Relaxed structures from a DFT study of Cd on Al's site at the Al core of the 90° Shockley partial in AlSb (F-43m)

They can include metastable forms and reference structures, such as a clean host or a free molecule. Learned potentials proposed many of the starting structures, and made any amorphous part.

The defect in the dipole's cell (Al287CdSb288, charge -1), relaxed in r2SCAN:
576
Lattice="21.3824 -21.4636 0.0156 23.9224 21.4636 -0.0279 0 0 17.4789" pbc="T T T"
Sb 22.243 -18.338 0.012
Al 24.744 -17.435 0.014
Sb 24.637 -14.758 0.009
Sb 17.072 -14.742 0.012
Al 19.603 -13.85 0.014
Sb 11.959 -11.168 0.024
Sb 19.566 -11.169 0.012
Sb 27.094 -11.157 0.002
Al 22.095 -10.279 0.009
Sb 22.129 -7.6 0.01
Sb 29.623 -7.62 0.001
Al 32.133 -6.753 0.023
Al 9.371 -6.664 0.019
Al 17.099 -6.688 0.003
Al 24.653 -6.701 0.006
Sb 32.192 -4.074 0.023
Sb 9.278 -3.988 0.019
Sb 24.783 -4.02 0.006
Al 4.178 -3.115 0.014
Al 19.792 -3.122 0.002
Al 27.309 -3.114 -0.003
Sb 20.164 -0.462 0
Al 1.233 0.455 0.024
Sb 23.028 3.127 0.001
Sb 38.586 3.091 0.015
Al 25.561 4.039 0
Al 41.111 4.042 -0.008
Sb 18.193 6.723 0.015
Sb 25.685 6.715 0.003
Sb 33.327 6.657 0.037
Al 20.687 7.608 0.002
Al 28.219 7.604 0.008
Al 35.871 7.586 0.003
Sb 20.725 10.279 0.008
Sb 28.263 10.285 0.003
Al 15.715 11.114 0.033
Al 23.225 11.185 -0.003
Al 30.796 11.181 0.016
Sb 23.189 13.863 -0.006
Sb 30.77 13.865 -0.002
Al 18.182 14.671 -0.008
Al 25.698 14.763 -0.009
Sb 25.584 17.439 -0.019
Al 20.546 18.315 -0.018
Sb 3.784 -0.45 0.092
Al 8.671 0.44 0.056
Al 33.302 3.953 0.091
Sb 15.691 13.777 0.074
Al 34.714 -3.28 0.216
Al 15.095 0.69 0.312
Sb 35.246 -0.668 0.736
Al 12.725 0.662 1.399
Sb 37.892 -0.664 1.934
Sb 13.327 -3.887 2.018
Al 13.266 -6.588 2.118
Sb 31.343 -0.498 2.131
Al 26.47 0.468 2.108
Sb 11.8 3.081 2.062
Al 7.071 4.072 2.137
Al 9.488 7.621 2.12
Sb 18.485 -18.32 2.194
Al 21.001 -17.419 2.198
Sb 20.875 -14.747 2.194
Sb 28.371 -14.727 2.169
Al 15.757 -13.883 2.198
Al 23.391 -13.857 2.192
Sb 15.752 -11.182 2.19
Sb 23.348 -11.181 2.189
Sb 30.833 -11.186 2.168
Al 33.352 -10.363 2.183
Al 18.295 -10.277 2.198
Al 25.858 -10.279 2.19
Al 10.696 -10.224 2.213
Sb 33.335 -7.712 2.188
Sb 18.335 -7.59 2.204
Sb 25.884 -7.606 2.188
Sb 10.711 -7.513 2.2
Al 20.879 -6.7 2.196
Al 28.397 -6.725 2.183
Sb 5.498 -3.989 2.207
Sb 21.012 -4.019 2.201
Sb 28.494 -4.045 2.181
Al 38.258 -3.307 2.192
Al 31.003 -3.175 2.203
Al 15.973 -3.055 2.159
Al 23.555 -3.11 2.186
Al 8.026 -3.031 2.244
Sb 23.91 -0.443 2.169
Al 19.035 0.449 2.219
Al 5.112 0.464 2.249
Al 42.794 0.478 2.153
Sb 4.605 3.118 2.18
Sb 19.284 3.121 2.19
Sb 26.838 3.132 2.172
Al 37.182 3.901 2.196
Al 21.79 4.023 2.189
Al 29.414 4.005 2.182
Cd 14.338 4.149 2.175
Sb 37.134 6.62 2.18
Sb 21.92 6.7 2.188
Sb 29.504 6.694 2.185
Sb 14.447 6.887 2.184
Al 16.95 7.622 2.194
Al 24.43 7.613 2.188
Al 32.059 7.571 2.231
Sb 16.99 10.279 2.21
Sb 24.48 10.293 2.186
Sb 32.092 10.278 2.201
Al 19.477 11.173 2.192
Al 27 11.197 2.186
Sb 19.436 13.84 2.192
Sb 26.979 13.879 2.18
Al 21.925 14.747 2.18
Al 29.505 14.792 2.185
Sb 21.804 17.42 2.168
Al 24.293 18.334 2.164
Sb 23.932 21.005 2.171
Al 35.83 -6.864 2.302
Sb 16.542 -0.44 2.259
Sb 34.535 3.04 2.326
Sb 35.794 -4.209 2.428
Sb 7.714 -0.358 2.407
Al 33.79 0.459 2.66
Sb 12.799 -0.408 3.942
Al 38.904 0.458 4.237
Sb 14.509 -7.516 4.34
Al 12.179 -2.992 4.268
Sb 27.591 -0.453 4.331
Sb 41.489 -0.459 4.276
Al 30.095 0.466 4.259
Al 41.106 4.032 4.344
Al 10.721 4.095 4.256
Sb 10.733 6.76 4.29
Al 20.547 18.335 4.346
Sb 22.253 -18.333 4.381
Al 24.756 -17.433 4.383
Sb 17.069 -14.754 4.376
Sb 24.633 -14.762 4.377
Al 19.602 -13.859 4.377
Al 27.135 -13.87 4.368
Sb 11.961 -11.18 4.389
Sb 19.569 -11.181 4.375
Sb 27.081 -11.201 4.37
Al 22.096 -10.287 4.373
Al 29.587 -10.334 4.357
Al 14.49 -10.224 4.365
Sb 29.576 -7.677 4.367
Sb 22.133 -7.61 4.372
Al 32.094 -6.894 4.373
Al 17.075 -6.653 4.385
Al 24.653 -6.703 4.37
Al 9.456 -6.533 4.39
Sb 32.089 -4.256 4.364
Sb 39.483 -4.102 4.406
Sb 17.171 -3.968 4.394
Sb 24.779 -4.027 4.366
Sb 9.49 -3.803 4.394
Al 4.15 -3.127 4.38
Al 19.759 -3.101 4.383
Al 27.299 -3.126 4.362
Sb 3.782 -0.457 4.373
Al 1.257 0.464 4.355
Al 22.706 0.459 4.391
Sb 15.593 3.06 4.389
Sb 23.043 3.127 4.369
Sb 30.666 3.099 4.393
Sb 38.561 3.117 4.362
Sb 8.214 3.266 4.376
Al 18.051 3.982 4.389
Al 25.577 4.036 4.359
Sb 33.322 6.646 4.443
Sb 18.158 6.667 4.37
Sb 25.701 6.719 4.365
Al 20.658 7.573 4.37
Al 28.235 7.62 4.366
Al 35.872 7.572 4.374
Al 13.22 7.664 4.356
Sb 20.71 10.25 4.37
Sb 13.196 10.312 4.391
Sb 28.291 10.311 4.365
Al 15.724 11.103 4.4
Al 23.21 11.168 4.371
Al 30.827 11.231 4.376
Sb 15.711 13.755 4.448
Sb 23.177 13.846 4.365
Sb 30.841 13.937 4.363
Al 18.183 14.691 4.387
Al 25.685 14.75 4.362
Sb 25.565 17.425 4.351
Sb 20.151 -0.442 4.454
Al 15.303 0.414 4.45
Al 33.289 3.94 4.51
Al 34.51 -3.305 4.605
Al 8.836 0.683 4.689
Sb 34.008 -0.683 5.143
Al 11.2 0.66 5.77
Sb 31.35 -0.667 6.311
Sb 11.92 3.172 6.427
Sb 15.772 -11.15 6.545
Sb 30.832 -11.189 6.543
Al 13.262 -6.595 6.548
Sb 13.319 -3.893 6.542
Al 30.955 -3.299 6.537
Sb 37.899 -0.51 6.473
Al 26.456 0.484 6.54
Al 42.777 0.462 6.466
Al 14.43 4.014 6.522
Sb 14.432 6.693 6.521
Al 9.492 7.61 6.485
Sb 26.968 13.86 6.544
Al 21.918 14.744 6.547
Al 29.492 14.765 6.542
Sb 21.803 17.424 6.534
Al 24.295 18.339 6.535
Sb 23.954 21.016 6.508
Sb 18.46 -18.333 6.559
Al 20.984 -17.434 6.565
Sb 20.863 -14.758 6.565
Sb 28.364 -14.715 6.574
Al 23.382 -13.868 6.563
Al 15.799 -13.837 6.561
Sb 23.336 -11.192 6.561
Al 18.313 -10.269 6.557
Al 25.846 -10.295 6.552
Al 33.334 -10.316 6.584
Al 10.696 -10.23 6.573
Sb 33.327 -7.667 6.592
Sb 18.352 -7.591 6.552
Sb 25.863 -7.624 6.557
Sb 10.709 -7.519 6.571
Al 35.838 -6.852 6.64
Al 28.377 -6.763 6.554
Al 20.892 -6.702 6.556
Sb 28.444 -4.096 6.555
Sb 5.471 -4.023 6.556
Sb 21.026 -4.028 6.551
Al 38.22 -3.193 6.567
Al 7.986 -3.057 6.556
Al 15.938 -3.054 6.617
Al 23.568 -3.116 6.553
Sb 23.936 -0.453 6.563
Sb 7.387 -0.438 6.645
Al 4.897 0.451 6.602
Al 18.836 0.451 6.631
Sb 4.584 3.125 6.565
Sb 19.298 3.107 6.569
Sb 26.821 3.147 6.553
Al 21.809 4.011 6.561
Al 29.38 4.038 6.551
Al 37.277 4.022 6.581
Al 7.05 4.088 6.581
Sb 21.919 6.692 6.553
Sb 29.492 6.719 6.559
Sb 37.192 6.706 6.557
Al 16.935 7.564 6.555
Al 24.432 7.601 6.55
Al 32.042 7.603 6.598
Sb 16.962 10.232 6.582
Sb 24.478 10.28 6.552
Sb 32.085 10.3 6.568
Al 19.461 11.127 6.555
Al 26.998 11.18 6.551
Sb 19.438 13.796 6.555
Sb 35.806 -4.198 6.719
Sb 34.74 3.09 6.7
Sb 16.238 -0.397 6.799
Al 35.47 0.503 7.023
Sb 11.157 -0.426 8.289
Al 11.801 -3.022 8.625
Al 39.15 0.448 8.605
Al 30.356 0.463 8.613
Al 10.755 4.096 8.624
Sb 24.635 -14.757 8.75
Al 27.125 -13.818 8.743
Sb 19.566 -11.172 8.748
Sb 27.09 -11.154 8.743
Al 14.501 -10.259 8.737
Al 22.094 -10.28 8.746
Al 29.606 -10.29 8.726
Sb 14.544 -7.57 8.71
Sb 22.129 -7.601 8.747
Sb 29.621 -7.619 8.741
Al 17.103 -6.701 8.746
Al 24.653 -6.701 8.743
Sb 39.474 -4.133 8.724
Sb 17.238 -4.032 8.745
Sb 24.783 -4.021 8.742
Al 19.799 -3.128 8.744
Al 27.309 -3.114 8.735
Sb 20.175 -0.468 8.742
Sb 27.766 -0.452 8.66
Sb 41.653 -0.47 8.685
Al 22.698 0.459 8.727
Sb 8.305 3.122 8.721
Sb 23.045 3.124 8.746
Sb 30.7 3.12 8.708
Al 25.574 4.04 8.742
Al 41.109 4.041 8.73
Al 18.132 4.074 8.746
Sb 18.199 6.732 8.746
Sb 25.688 6.716 8.742
Sb 10.716 6.751 8.675
Al 13.226 7.589 8.705
Al 20.698 7.61 8.741
Al 28.222 7.606 8.747
Al 35.871 7.586 8.742
Sb 13.211 10.246 8.725
Sb 20.723 10.279 8.746
Sb 28.266 10.287 8.742
Al 23.225 11.185 8.737
Sb 23.187 13.862 8.733
Sb 30.773 13.868 8.737
Al 18.18 14.666 8.731
Al 25.697 14.762 8.73
Sb 25.583 17.438 8.72
Al 20.545 18.312 8.722
Sb 22.237 -18.34 8.754
Al 24.736 -17.435 8.759
Sb 17.071 -14.744 8.75
Al 19.602 -13.851 8.751
Sb 11.959 -11.169 8.763
Al 9.374 -6.66 8.758
Al 32.129 -6.747 8.767
Sb 32.19 -4.069 8.765
Sb 9.281 -3.983 8.758
Al 4.176 -3.117 8.753
Sb 3.782 -0.452 8.831
Al 8.666 0.434 8.797
Al 1.231 0.453 8.764
Sb 38.584 3.09 8.753
Sb 15.64 3.259 8.753
Al 33.304 3.954 8.829
Sb 33.327 6.658 8.775
Al 15.716 11.11 8.766
Al 30.798 11.184 8.756
Sb 15.69 13.773 8.814
Al 34.713 -3.279 8.956
Al 15.108 0.669 9.066
Sb 35.246 -0.668 9.476
Al 12.739 0.663 10.141
Sb 37.891 -0.665 10.674
Sb 13.329 -3.889 10.759
Al 26.476 0.467 10.848
Sb 11.938 3.17 10.797
Sb 18.478 -18.322 10.933
Al 20.992 -17.42 10.937
Sb 20.872 -14.747 10.933
Sb 28.367 -14.725 10.909
Al 15.756 -13.886 10.937
Al 23.387 -13.855 10.931
Sb 15.752 -11.185 10.93
Sb 23.344 -11.18 10.928
Sb 30.829 -11.184 10.907
Al 33.349 -10.367 10.922
Al 18.297 -10.286 10.938
Al 25.853 -10.277 10.93
Sb 33.335 -7.715 10.927
Sb 18.341 -7.602 10.944
Sb 25.881 -7.604 10.927
Sb 10.711 -7.512 10.94
Al 20.882 -6.705 10.935
Al 28.394 -6.724 10.922
Al 13.267 -6.591 10.857
Sb 5.495 -3.991 10.946
Sb 21.018 -4.026 10.942
Sb 28.492 -4.044 10.92
Al 38.258 -3.309 10.931
Al 31 -3.169 10.942
Al 15.979 -3.07 10.901
Al 23.56 -3.114 10.925
Sb 31.341 -0.493 10.87
Sb 23.919 -0.447 10.909
Al 42.791 0.476 10.892
Sb 4.605 3.117 10.92
Sb 19.304 3.116 10.932
Sb 26.851 3.131 10.912
Al 37.182 3.9 10.935
Al 21.81 4.024 10.93
Al 29.423 4.006 10.921
Al 7.069 4.075 10.878
Al 14.387 4.144 10.893
Sb 37.133 6.619 10.92
Sb 21.925 6.701 10.928
Sb 29.507 6.695 10.925
Sb 14.446 6.789 10.925
Al 9.482 7.625 10.86
Al 16.961 7.596 10.934
Al 24.436 7.613 10.927
Sb 16.97 10.256 10.949
Sb 24.481 10.293 10.925
Sb 32.093 10.279 10.94
Al 19.465 11.152 10.931
Al 27.001 11.197 10.925
Sb 19.427 13.823 10.931
Sb 26.979 13.878 10.919
Al 21.917 14.737 10.92
Al 29.505 14.791 10.925
Sb 21.799 17.412 10.907
Al 24.288 18.328 10.903
Sb 23.927 21 10.909
Al 10.697 -10.224 10.952
Al 35.829 -6.866 11.041
Al 8.024 -3.035 10.982
Sb 16.557 -0.454 11.003
Al 19.049 0.442 10.961
Al 5.107 0.461 10.989
Al 32.061 7.572 10.97
Sb 7.708 -0.364 11.148
Sb 34.535 3.041 11.065
Sb 35.793 -4.211 11.167
Al 33.79 0.461 11.399
Sb 12.778 -0.404 12.673
Al 12.174 -2.997 13.004
Sb 41.488 -0.462 13.016
Al 30.096 0.468 13
Al 38.904 0.457 12.976
Sb 15.554 3.106 13.04
Al 10.742 4.111 13.014
Sb 10.723 6.77 13.035
Sb 22.245 -18.335 13.117
Al 24.745 -17.433 13.116
Sb 17.068 -14.755 13.116
Sb 24.63 -14.762 13.115
Al 19.601 -13.861 13.118
Al 27.132 -13.866 13.109
Sb 11.961 -11.18 13.128
Sb 19.569 -11.184 13.117
Sb 27.076 -11.199 13.109
Al 22.096 -10.289 13.115
Al 29.583 -10.333 13.098
Al 14.49 -10.227 13.104
Sb 29.573 -7.676 13.106
Sb 22.134 -7.611 13.114
Sb 14.511 -7.52 13.078
Al 32.091 -6.888 13.107
Al 17.078 -6.664 13.122
Al 24.653 -6.704 13.112
Al 9.456 -6.535 13.13
Sb 32.087 -4.252 13.1
Sb 39.482 -4.106 13.145
Sb 17.18 -3.982 13.129
Sb 24.78 -4.028 13.108
Sb 9.487 -3.805 13.132
Al 4.147 -3.13 13.119
Al 19.766 -3.107 13.121
Al 27.3 -3.126 13.103
Sb 3.777 -0.46 13.111
Sb 27.593 -0.453 13.073
Al 1.253 0.462 13.092
Al 22.714 0.456 13.13
Sb 23.062 3.123 13.103
Sb 30.668 3.1 13.135
Sb 38.559 3.116 13.102
Sb 8.24 3.258 13.095
Al 18.056 3.999 13.109
Al 25.591 4.036 13.096
Al 41.103 4.031 13.084
Sb 18.165 6.676 13.119
Sb 25.705 6.719 13.105
Al 13.22 7.635 13.114
Al 20.669 7.576 13.111
Al 28.238 7.62 13.105
Al 35.872 7.572 13.114
Sb 13.204 10.287 13.113
Sb 20.708 10.251 13.111
Sb 28.292 10.311 13.105
Al 15.725 11.099 13.145
Al 23.209 11.168 13.11
Al 30.828 11.231 13.115
Sb 23.175 13.845 13.104
Sb 30.84 13.936 13.103
Al 18.181 14.686 13.126
Al 25.683 14.748 13.101
Sb 25.562 17.423 13.09
Al 20.545 18.332 13.085
Sb 20.159 -0.448 13.196
Al 15.281 0.421 13.16
Sb 33.323 6.646 13.183
Sb 15.709 13.751 13.186
Al 34.51 -3.305 13.344
Al 33.291 3.94 13.251
Al 8.83 0.668 13.433
Sb 34.008 -0.682 13.882
Al 11.191 0.657 14.518
Sb 31.351 -0.667 15.051
Sb 37.899 -0.51 15.213
Al 42.777 0.462 15.205
Sb 11.915 3.166 15.182
Al 14.425 4.017 15.245
Al 9.491 7.611 15.244
Sb 23.954 21.016 15.249
Sb 18.46 -18.333 15.299
Al 20.983 -17.434 15.304
Sb 20.863 -14.758 15.306
Sb 28.364 -14.717 15.308
Al 23.381 -13.868 15.304
Al 15.8 -13.837 15.301
Sb 15.772 -11.15 15.286
Sb 23.336 -11.192 15.303
Sb 30.832 -11.188 15.281
Al 18.313 -10.269 15.299
Al 25.846 -10.295 15.294
Al 33.335 -10.316 15.306
Al 10.696 -10.23 15.312
Sb 33.327 -7.666 15.317
Sb 18.352 -7.591 15.294
Sb 25.864 -7.624 15.298
Sb 10.709 -7.52 15.31
Al 28.377 -6.763 15.295
Al 20.892 -6.702 15.297
Al 13.262 -6.596 15.284
Sb 28.444 -4.096 15.296
Sb 5.47 -4.025 15.294
Sb 21.027 -4.028 15.293
Sb 13.322 -3.894 15.274
Al 30.956 -3.299 15.276
Al 38.22 -3.192 15.306
Al 7.985 -3.058 15.298
Al 23.568 -3.117 15.295
Al 15.938 -3.042 15.331
Sb 23.937 -0.453 15.306
Al 4.893 0.451 15.338
Al 26.456 0.484 15.281
Sb 4.58 3.125 15.287
Sb 19.298 3.107 15.285
Sb 26.822 3.146 15.296
Al 21.809 4.011 15.278
Al 29.38 4.038 15.294
Al 37.277 4.022 15.322
Al 7.047 4.085 15.295
Sb 14.43 6.694 15.279
Sb 21.919 6.692 15.295
Sb 29.492 6.719 15.3
Sb 37.192 6.707 15.297
Al 16.934 7.564 15.309
Al 24.433 7.6 15.289
Al 32.042 7.603 15.338
Sb 16.962 10.232 15.327
Sb 24.478 10.28 15.291
Sb 32.085 10.299 15.308
Al 19.461 11.128 15.299
Al 26.998 11.18 15.29
Sb 19.438 13.796 15.296
Sb 26.968 13.859 15.283
Al 21.918 14.744 15.287
Al 29.491 14.764 15.282
Sb 21.803 17.424 15.273
Al 24.295 18.339 15.274
Al 35.838 -6.852 15.379
Sb 7.38 -0.441 15.391
Al 18.827 0.453 15.362
Sb 34.74 3.09 15.441
Sb 35.806 -4.198 15.457
Sb 16.223 -0.382 15.514
Al 35.47 0.504 15.763
Sb 11.153 -0.447 17.019
Al 39.151 0.449 17.345
Sb 14.543 -7.566 17.448
Al 11.797 -3.034 17.357
Sb 27.764 -0.452 17.402
Sb 41.655 -0.467 17.425
Al 30.355 0.461 17.354
Sb 8.275 3.123 17.437
Sb 15.665 3.235 17.409
Al 10.729 4.08 17.384
Sb 10.725 6.742 17.42
Sb 13.204 10.271 17.449
Al 27.129 -13.823 17.483
Al 14.5 -10.256 17.476
Al 29.61 -10.291 17.467
Sb 39.476 -4.129 17.463
Sb 17.228 -4.015 17.475
Al 22.688 0.462 17.464
Sb 30.698 3.119 17.451
Al 18.121 4.06 17.461
Al 13.226 7.619 17.464
